r²SCAN predicts that Ce2Ru3Ir3B4(11-23) surface (P6/mmm) has a surface energy of 2.34 J/m².